First-principles data

Crystal & Space group & Case & Method & Remark & Result \\
\hline
amorphous indium gallium zinc oxide with an atomic ratio of In:Ga:Zn = 3:2:1 & - & O atom (bonded to 2 Ga and 1 Zn; 2.56 Å from the defect) at interstitial H (charge -1; as a hydroxyl; nearest metals Zn at 2.4 Å, Ga at 2.4 Å, Ga at 2.5 Å, Ga at 2.7 Å and In at 2.9 Å) & r²SCAN & not checked against measurements; a learned potential made the glass; metals trap two of the electrons, and in HSE06 such forms are almost never as stable as charge +1; includes a lasting rearrangement of the glass; without the cell's charged background, about 0.2 eV higher per unit of positive charge; with the core hole its sign may differ & initial-state chemical shift of the O 1s binding energy from its mean in the defect-free film -0.56 eV; initial-state O 1s core-level binding energy shift relative to the same atom in the defect-free structure -0.03 eV \\
BCl3 at the mono-H-terminated Ge(111) surface, one H per topmost Ge & - & adsorbed as the whole molecule, 0.80 per square nanometre & r2SCAN+rVV10 & - & total Bader charge summed over the adsorbate atoms, net of nuclear charge -0.01 e; shift in the local vacuum level above the surface upon adsorption -0.04 eV \\
reaction CoCp(CO)2* → Co(cyclo[CCHCHCHCH])(CO)2* + H* on Co/Si-terminated CoSi(100) precovered with 2.6 N(CH3)2 per nm² & - & A = 1.56 nm² & harmonic transition-state theory on rev-vdW-DF2 & this method missed its lab check on clean surfaces' barriers; an adsorbed state may be short-lived; may be too fast, as any rise to the separated fragments isn't counted & log10 of the forward rate constant in s⁻¹ at 200 °C 11.6; log10 of the forward rate constant in s⁻¹ at 300 °C 11.8; log10 of the forward rate constant in s⁻¹ at 400 °C 11.9 \\
orthorhombic TiSi2 & Cmcm, #63 & freestanding [001]-oriented nanowire, 0.95 nm in diameter,, 18 atoms/cell, cell formula Ti6Si12 & r²SCAN & magnetic here, unlike the bulk, perhaps spuriously; its moments gain little, and may vanish with more k-points & density of states at the Fermi level 0.378 states/(eV atom) \\